Relaxed structures from a DFT study of the reaction O-H* + BCl3 → O-BCl2* + HCl (first ligand exchange) on hydroxylated monoclinic HfO2(001), with 7.6 bridging OH per nm²

They can include metastable forms, forms that only their symmetry keeps from distorting, and reference structures, such as a clean host or a free molecule. Many lattices were held, and may come from another functional. Learned potentials proposed many of the starting structures, and made any amorphous part.

A slab (1 B, 2 Cl, 15 H, 32 Hf and 72 O atoms), relaxed in r2SCAN+rVV10 with the first 36 atoms held:
122
Lattice="10.179 0 0 0 10.3684 0 0 0 25" pbc="T T F"
H 3.292 1.962 6
H 8.381 1.962 6.001
H 3.289 7.146 6
H 8.379 7.145 6
O 3.831 1.323 6.473
O 8.92 1.323 6.473
O 3.829 6.508 6.472
O 8.919 6.507 6.472
H 0.565 0.193 6.641
H 5.654 0.192 6.641
H 0.564 5.377 6.64
H 5.653 5.374 6.643
O 4.339 3.886 6.775
O 9.429 3.885 6.775
O 4.34 9.069 6.774
O 9.429 9.069 6.774
O 1.188 0.791 7.1
O 6.277 0.791 7.099
O 1.187 5.975 7.099
O 6.276 5.973 7.1
Hf 2.993 4.966 7.691
Hf 8.083 4.966 7.691
Hf 2.994 10.15 7.691
Hf 8.083 10.15 7.691
Hf 5.069 2.405 7.925
Hf 10.159 2.406 7.924
Hf 5.069 7.59 7.924
Hf 10.158 7.59 7.924
O 1.733 3.438 8.218
O 6.823 3.437 8.218
O 1.733 8.621 8.218
O 6.823 8.621 8.218
O 3.591 1.225 9.029
O 8.681 1.225 9.029
O 3.591 6.409 9.028
O 8.681 6.409 9.028
O 4.036 3.887 9.308
O 9.118 3.886 9.314
O 4.033 9.071 9.303
O 9.125 9.07 9.3
O 0.816 1.644 9.824
O 5.899 1.651 9.827
O 0.811 6.825 9.827
O 5.905 6.827 9.831
Hf 2.465 2.77 10.196
Hf 7.547 2.776 10.201
Hf 2.461 7.956 10.188
Hf 7.556 7.959 10.196
Hf 4.691 0.221 10.647
Hf 9.789 0.217 10.645
Hf 4.707 5.397 10.654
Hf 9.784 5.399 10.654
O 1.295 4.255 10.936
O 1.295 9.446 10.931
O 6.39 9.459 10.918
O 6.391 4.257 10.963
O 3.126 1.329 11.595
O 8.216 1.33 11.597
O 3.131 6.509 11.59
O 8.212 6.51 11.616
O 8.709 9.021 11.844
O 3.626 3.838 11.87
O 8.705 3.84 11.895
O 3.608 9.025 11.853
O 0.353 0.904 12.52
O 5.456 0.919 12.51
O 0.366 6.084 12.504
O 5.454 6.085 12.526
Hf 2.047 4.931 12.808
Hf 7.152 4.951 12.847
Hf 2.044 10.131 12.807
Hf 7.159 10.165 12.774
Hf 4.24 7.563 13.233
Hf 4.295 2.401 13.275
Hf 9.37 2.392 13.289
Hf 9.377 7.566 13.259
O 0.862 3.486 13.611
O 5.969 3.508 13.647
O 0.846 8.693 13.605
O 5.914 8.715 13.553
O 2.718 1.27 14.159
O 7.788 1.287 14.182
O 2.691 6.447 14.151
O 7.776 6.47 14.232
O 3.168 3.93 14.423
O 3.157 9.113 14.421
O 8.242 9.158 14.372
O 8.296 3.976 14.498
O 10.082 1.708 15.249
O 4.99 6.929 15.191
O 10.1 6.899 15.164
O 5.011 1.749 15.255
Hf 6.686 8.024 15.38
Hf 1.668 2.738 15.518
Hf 1.671 7.934 15.543
Hf 6.792 2.742 15.55
Hf 3.735 0.214 15.774
Hf 8.837 0.156 15.808
Hf 3.743 5.388 15.77
Hf 8.86 5.444 15.885
O 0.459 4.358 16.274
O 5.549 4.366 16.329
O 0.498 9.584 16.302
O 5.582 9.608 16.279
O 2.4 1.296 16.709
O 7.506 1.259 16.736
O 2.445 6.494 16.695
O 7.372 6.617 16.803
H 1.111 10.17 16.793
H 6.201 10.203 16.758
H 1.037 4.881 16.863
O 8.062 8.819 16.883
O 2.87 3.851 16.97
O 7.945 3.896 17.03
H 6.105 4.832 16.975
O 2.929 9.036 16.967
H 3.365 3.214 17.492
H 3.408 8.419 17.528
H 8.381 3.344 17.684
B 7.942 7.65 17.676
Cl 9.696 6.787 18.142
Cl 6.999 7.875 19.231

A slab (1 B, 2 Cl, 15 H, 32 Hf and 72 O atoms), relaxed in r2SCAN+rVV10 with the first 36 atoms held:
122
Lattice="10.179 0 0 0 10.3684 0 0 0 25" pbc="T T F"
H 3.292 1.962 6
H 8.381 1.962 6.001
H 3.289 7.146 6
H 8.379 7.145 6
O 3.831 1.323 6.473
O 8.92 1.323 6.473
O 3.829 6.508 6.472
O 8.919 6.507 6.472
H 0.565 0.193 6.641
H 5.654 0.192 6.641
H 0.564 5.377 6.64
H 5.653 5.374 6.643
O 4.339 3.886 6.775
O 9.429 3.885 6.775
O 4.34 9.069 6.774
O 9.429 9.069 6.774
O 1.188 0.791 7.1
O 6.277 0.791 7.099
O 1.187 5.975 7.099
O 6.276 5.973 7.1
Hf 2.993 4.966 7.691
Hf 8.083 4.966 7.691
Hf 2.994 10.15 7.691
Hf 8.083 10.15 7.691
Hf 5.069 2.405 7.925
Hf 10.159 2.406 7.924
Hf 5.069 7.59 7.924
Hf 10.158 7.59 7.924
O 1.733 3.438 8.218
O 6.823 3.437 8.218
O 1.733 8.621 8.218
O 6.823 8.621 8.218
O 3.591 1.225 9.029
O 8.681 1.225 9.029
O 3.591 6.409 9.028
O 8.681 6.409 9.028
O 4.037 3.887 9.305
O 9.119 3.884 9.31
O 4.033 9.073 9.306
O 9.127 9.071 9.3
O 0.815 1.645 9.828
O 5.895 1.655 9.834
O 0.809 6.83 9.827
O 5.904 6.833 9.835
Hf 2.467 2.77 10.196
Hf 7.547 2.777 10.198
Hf 2.459 7.958 10.188
Hf 7.557 7.961 10.199
Hf 9.79 0.215 10.645
Hf 4.692 0.219 10.654
Hf 4.709 5.396 10.65
Hf 9.783 5.398 10.651
O 1.3 4.259 10.925
O 1.299 9.453 10.934
O 6.395 9.466 10.914
O 6.394 4.263 10.955
O 3.121 1.33 11.61
O 8.216 1.33 11.592
O 3.132 6.51 11.582
O 8.211 6.508 11.617
O 8.714 9.02 11.844
O 3.631 3.834 11.862
O 8.703 3.839 11.887
O 3.605 9.026 11.859
O 0.349 0.898 12.529
O 5.443 0.901 12.526
O 0.368 6.077 12.495
O 5.444 6.072 12.536
Hf 2.061 4.947 12.793
Hf 7.146 4.942 12.847
Hf 2.043 10.135 12.813
Hf 7.164 10.163 12.781
Hf 4.241 7.564 13.234
Hf 4.293 2.402 13.279
Hf 9.348 2.387 13.279
Hf 9.383 7.556 13.257
O 5.931 8.7 13.542
O 0.86 3.491 13.597
O 5.977 3.475 13.628
O 0.876 8.664 13.588
O 2.713 6.44 14.135
O 2.708 1.279 14.204
O 7.789 1.284 14.167
O 7.768 6.465 14.228
O 3.167 3.939 14.403
O 3.175 9.135 14.433
O 8.26 9.146 14.37
O 8.293 3.969 14.487
O 10.098 6.871 15.149
O 10.074 1.738 15.24
O 4.978 6.966 15.206
O 4.987 1.747 15.282
Hf 6.7 8.02 15.375
Hf 1.627 2.782 15.451
Hf 6.808 2.707 15.557
Hf 1.599 8.016 15.59
Hf 3.74 5.415 15.745
Hf 8.92 0.091 15.822
Hf 3.765 0.179 15.772
Hf 8.85 5.435 15.876
O 0.5 9.569 16.236
O 5.61 9.644 16.234
O 0.48 4.396 16.259
O 5.585 4.402 16.258
H 6.255 10.291 16.631
O 7.508 1.211 16.718
H 1.096 5.049 16.666
O 2.412 6.474 16.693
H 1.545 0.473 16.843
O 2.224 1.201 16.767
O 2.95 3.726 16.838
O 7.356 6.594 16.801
H 6.134 4.9 16.887
O 8.048 8.791 16.892
O 7.975 3.86 17.011
O 3.001 9.048 16.998
H 3.504 8.414 17.517
H 8.371 3.333 17.71
B 7.925 7.624 17.68
H 2.87 3.6 17.787
Cl 9.681 6.768 18.139
Cl 6.976 7.836 19.234

A slab (1 B, 2 Cl, 15 H, 32 Hf and 72 O atoms), relaxed in r2SCAN+rVV10 with the first 36 atoms held:
122
Lattice="10.179 0 0 0 10.3684 0 0 0 25" pbc="T T F"
H 3.292 1.962 6
H 8.381 1.962 6.001
H 3.289 7.146 6
H 8.379 7.145 6
O 3.831 1.323 6.473
O 8.92 1.324 6.473
O 3.829 6.508 6.472
O 8.919 6.507 6.472
H 0.565 0.193 6.641
H 5.654 0.192 6.641
H 0.564 5.377 6.64
H 5.653 5.374 6.643
O 4.339 3.886 6.775
O 9.429 3.885 6.775
O 4.34 9.07 6.774
O 9.429 9.07 6.774
O 1.188 0.791 7.1
O 6.277 0.791 7.099
O 1.187 5.975 7.099
O 6.276 5.973 7.1
Hf 2.993 4.966 7.691
Hf 8.083 4.966 7.691
Hf 2.994 10.15 7.691
Hf 8.083 10.15 7.691
Hf 5.069 2.406 7.925
Hf 10.158 2.406 7.924
Hf 5.069 7.59 7.924
Hf 10.158 7.59 7.924
O 1.733 3.438 8.218
O 6.823 3.437 8.218
O 1.733 8.621 8.218
O 6.823 8.621 8.218
O 3.591 1.225 9.029
O 8.681 1.225 9.029
O 3.592 6.409 9.028
O 8.681 6.409 9.028
O 4.029 3.885 9.314
O 9.125 3.887 9.308
O 4.036 9.07 9.3
O 9.122 9.072 9.303
O 5.905 1.645 9.825
O 0.81 1.651 9.826
O 0.816 6.827 9.831
O 5.901 6.825 9.827
Hf 2.458 2.776 10.201
Hf 7.555 2.77 10.197
Hf 2.466 7.959 10.196
Hf 7.551 7.955 10.188
Hf 4.7 0.217 10.646
Hf 9.781 0.221 10.647
Hf 4.695 5.399 10.654
Hf 9.797 5.397 10.654
O 6.385 4.255 10.936
O 6.385 9.447 10.931
O 1.302 9.459 10.918
O 1.302 4.257 10.963
O 3.126 1.331 11.597
O 8.216 1.329 11.595
O 3.122 6.51 11.616
O 8.221 6.509 11.59
O 3.62 9.022 11.845
O 3.617 3.84 11.896
O 8.715 3.838 11.87
O 8.698 9.025 11.853
O 0.367 0.919 12.51
O 5.442 0.904 12.52
O 0.364 6.084 12.527
O 5.456 6.084 12.504
Hf 7.137 4.931 12.808
Hf 2.064 4.951 12.848
Hf 7.134 10.13 12.807
Hf 2.07 10.165 12.774
Hf 9.331 7.563 13.233
Hf 4.281 2.392 13.29
Hf 9.384 2.401 13.274
Hf 4.287 7.566 13.259
O 0.88 3.507 13.646
O 5.952 3.485 13.612
O 0.827 8.713 13.552
O 5.936 8.693 13.604
O 2.7 1.288 14.181
O 7.807 1.27 14.159
O 7.782 6.446 14.151
O 2.687 6.471 14.233
O 8.259 3.929 14.422
O 8.248 9.113 14.42
O 3.154 9.159 14.373
O 3.206 3.976 14.498
O 5.012 6.899 15.164
O 10.08 6.929 15.192
O 4.992 1.707 15.25
O 10.1 1.749 15.254
Hf 1.596 8.024 15.381
Hf 1.703 2.739 15.549
Hf 6.758 2.738 15.519
Hf 6.762 7.932 15.543
Hf 3.749 0.154 15.81
Hf 8.826 0.213 15.773
Hf 8.834 5.386 15.77
Hf 3.774 5.444 15.885
O 0.46 4.365 16.328
O 5.555 4.361 16.271
O 0.495 9.61 16.277
O 5.589 9.583 16.302
O 2.407 1.249 16.735
O 7.49 1.295 16.709
O 7.534 6.492 16.695
H 1.115 10.215 16.744
O 2.282 6.615 16.804
H 6.202 10.172 16.791
H 6.132 4.886 16.859
O 2.976 8.816 16.883
O 7.963 3.849 16.97
O 2.862 3.89 17.023
H 1.02 4.837 16.967
O 8.021 9.033 16.966
H 8.463 3.212 17.488
H 8.499 8.418 17.529
H 3.27 3.359 17.712
B 2.853 7.648 17.676
Cl 4.608 6.78 18.14
Cl 1.915 7.875 19.233
